Calculated properties

When thermal ALD of HfSi on Si-terminated HfSi(210) (axes b < c < a) from HfCpCl3, then SiH3N(CH3)2 (doses: 10 Pa for 2 s then 100 Pa for 10 s, with 5 s purges) is calculated with a mean-field microkinetic model on optB88-vdW//rev-vdW-DF2 (worse than guessing on published processes) (remark: this model missed its lab check; the model has no sink for the precursor's carbon, so any that stays limits growth; no growth of HfSi, with solid C favoured; that may be false, as this functional puts deposition too far uphill), the net areal density of Hf atoms added per cycle at 400 °C is 0.00 atoms/nm² and the net areal density of Si atoms added per cycle at 400 °C is 0.00 atoms/nm².